DFT results

Task: estimate the MEAM (force field) result for Mn₂Fe₃Co₂ (C2/m).
Answer: bulk modulus 178 GPa

Task: estimate the PET-MAD-S 1.6 (machine-learned potential) result for PtCu₈ (I4/mmm) (remark: without LO-TO splitting).
Answer: top zone-centre optical mode 229 cm⁻¹

Task: estimate the LDA result for a Pd₃Ag₈(1 0 0) slab (C2/m) (d_slab = 8.6 Å) (remark: doubtful: it includes the strain energy of another functional's geometry).
Answer: surface energy γ 1.54 J/m2

Task: estimate the r²SCAN result for the point defect As_B (6-fold site) in MgB₄ (Pnma) (substitution level 1/32).
Answer: lattice constant a 5.524 angstrom, b lattice parameter 4.447 angstrom, lattice constant c 7.542 angstrom, ⟨d_NN⟩ (dopant site, 6-fold coordination) 2.056 angstrom and atomic volume change ΔΩ/Ω_0 4.264 %

Q: What does HSE06 give for the neutral point defect Bi_Ti (14-fold site) in Ti₃Bi (C2) (32-atom supercell, Ti-rich conditions) (remark: doubtful: it includes the strain energy of another functional's geometry)?
A: The defect formation enthalpy ΔH_f is 2.15 eV.

Task: estimate the r²SCAN result for the (001) surface of BaAuGa2 (Cmcm) (3.6 Å film).
Answer: avg. NN distance r_NN 2.790 angstrom, slab thickness between the outermost nuclei 2.542 angstrom and shortest interatomic contact 2.542 angstrom

Q: What does PBEsol give for a Sr₂SbBr(112̄0) slab (R3̄m) (d_slab = 9.5 Å)?
A: The computed electronic band gap is 0.91 eV.

Q: What does HSE06 give for Ti₈Nb₂C₇N (Cc) (pair in the far arrangement) (remark: doubtful: it includes the strain energy of another functional's geometry)?
A: The defect pairing energy (negative when pairing is favourable) is -0.022 eV.

Q: What does r²SCAN give for the point defect Hg_In in La₂InBi₅ (Cmmm) (substitution level 1/4)?
A: The lattice constant a is 9.660 angstrom, the b lattice parameter is 10.02 angstrom, the lattice constant c is 5.082 angstrom, the ⟨d_NN⟩ (dopant site, 12-fold coordination) is 3.516 angstrom and the atomic volume change ΔΩ/Ω_0 is -0.239 %.

Task: estimate the r²SCAN result for a CaIn₂SnBi₂(1 1 0) slab (Pmc2₁) (d_slab = 4.2 Å).
Answer: surface energy γ 0.38 J/m2

Q: What does HSE06 give for ScRh4Ga3 (R-3m)?
A: The computed electronic band gap is 0.00 eV.

Q: What does HSE06 give for the (0001) surface of BeO (P63/m) (5.5 Å film)?
A: The E_vac − E_CBM is 1.23 eV.
In experiments on BeO (P63mc), the electron affinity is 1.5 eV.

Task: estimate the PET-OMAD-S (machine-learned potential) result for a Ti₅Mo₃(1 1 0) slab (P4/mmm) (d_slab = 4.5 Å).
Answer: surface energy γ 2.07 J/m2

Task: estimate the LDA result for a PdCoO₂ delafossite(112̄0) slab (d_slab = 7.0 Å) (remark: doubtful: it includes the strain energy of another functional's geometry).
Answer: surface energy γ 2.04 J/m2

Q: What does PBEsol give for Sb substituting for Hf in Rb2Ag2HfS4 (C222) (1 in 4)?
A: The net spin magnetic moment per cell is 1 μB and the maximum spin magnetic moment on a single atom is 0.150 μB.

Q: What does SG4 give for a Ga₅NPAs₃(0 1 0) slab (Cm) (d_slab = 5.7 Å) (remark: doubtful: it includes the strain energy of another functional's geometry)?
A: The surface energy γ is 0.71 J/m2.